bromapatite (Ca5(PO4)3Br) / r2SCAN with spin–orbit coupling / spin-orbit-induced spin splitting in the valence band: 0.00 meV / coefficient α of the SOC-induced valence-band spin splitting: 0.00 eV Å / conduction-band spin splitting: 0.00 meV / spin-splitting coefficient αCB: 0.00 eV Å
triclinic C10H17NO3S (P-1) / r2SCAN+rVV10 / energy above the convex hull: 110 meV per atom / cohesive energy per atom: 4.49 eV/atom / ρ: 1.44 g/cm³